DFT results

According to r2SCAN+rVV10, MnOF [Pmmn] (remark: the magnetic order is undecided) has a largest atomic magnetic moment of 3.38 μB, a saturation magnetic polarisation J$_{s}$ of 0.00 T, an unsigned degree of spin polarisation at E$_{F}$ of 0.0 % and a lowest energy among non-FM spin configurations, referenced to FM of -1.1 meV per magnetic atom.